Computed values

[SevenNet-0 (machine-learned potential)] Sr2TiBiO6 in No. 123: bulk modulus B = 125 GPa
[PBE] Hf2SiC in No. 123: bulk modulus B = 155 GPa
[PBE+D3(BJ)] ordered AlSe0.5S0.5 in No. 186: bulk modulus B = 33 GPa
[MACE-MPA-0 (machine-learned potential)] PbTiN2 in No. 166: bulk modulus B = 133 GPa
[MACE-MPA-0 (machine-learned potential)] Ba2PbTiO6 in No. 225: bulk modulus B = 131 GPa
[GFN1-xTB (tight binding)] Ga5AlPAs5 in No. 6: bulk modulus B = 57 GPa
[SevenNet-l3i5+D3(BJ) (machine-learned potential)] ordered Ge2.5Sn0.5N4 in No. 82: bulk modulus B = 176 GPa
[MACE-MPA-0 (machine-learned potential)] ScYN2 in No. 141: bulk modulus B = 187 GPa
[PBEsol] TiP (titanium monophosphide) in No. 225: bulk modulus B = 149 GPa
[MACE-MPA-0 (machine-learned potential)] Mg2CdZnO4 in No. 44: bulk modulus B = 144 GPa
[PW91] L12 Pt3Ag: bulk modulus B = 196 GPa
[PBE] hcp Ni in P63/mmc: bulk modulus B = 196 GPa; vs measured: Ni (fcc, Fm-3m): bulk modulus = 176 GPa (commercial purity)
[MACE-MPA-0 (machine-learned potential)] Ge2N2O in Cmc21, on the lattice of Ti2N2O: bulk modulus B = 56 GPa
[MACE-MPA-0+D3(BJ) (machine-learned potential)] Lu2InGaO6 in No. 187: bulk modulus B = 163 GPa
[PBE] Ga2AsSb in P-4m2: bulk modulus B = 52 GPa
[Stillinger-Weber (force field)] CdHgSSe in No. 156: bulk modulus B = 57 GPa
[MACE-MPA-0 (machine-learned potential)] TaNbO4 in Cmmm: bulk modulus B = 227 GPa
[PET-OMat-S (machine-learned potential)] Ba2HfMnO6 in P4/mmm (remark: not the ground state): bulk modulus B = 137 GPa
[PBE] ZnHgSeTe in No. 160: bulk modulus B = 41 GPa
[PBE] KSnF3 (potassium trifluorostannate(II)) in No. 221: bulk modulus B = 41 GPa
[r2SCAN] wurtzite Si0.5Ge0.5 in No. 186: bulk modulus B = 85 GPa
[PET-OMat-S (machine-learned potential)] D023 hafnium trialuminide: bulk modulus B = 104 GPa
[RPBE] CoNiSn4 in No. 123: bulk modulus B = 93 GPa
[SevenNet-0+D3(BJ) (machine-learned potential)] LiInO2 (lithium indium oxide) in No. 92: bulk modulus B = 67 GPa